First-principles data

formula  case  method  remark  nearest-neighbor distance of Ga [Å]
interstitial Ga in densified vitreous SiO₂  charge state +3, averaged over the lowest-energy site in each cell  DFT-r2SCAN  this method missed its lab check; the glass is a bond-switching model  1.79